First-principles data

When Nb on Hf's site next to interstitial F in monoclinic HfO2 (P21/c) (charge +1, spin 1/2, about C1 symmetry, nucleus: F with 2 O at 2.09 to 2.34 Å and 3 Hf at 2.23 to 2.42 Å, part of the defect, 2.09 Å from the atom with the most spin) is calculated with HSE (remark: in a test radical the isotropic part was over 25% off the all-electron value), the smallest-magnitude principal value of the ¹⁹F hyperfine tensor is 135 MHz, the intermediate-magnitude principal value of the ¹⁹F hyperfine tensor is 140 MHz, the ¹⁹F principal hyperfine coupling constant (largest in magnitude) is 680 MHz and the core-polarisation correction to a_iso(¹⁹F) is -125 MHz.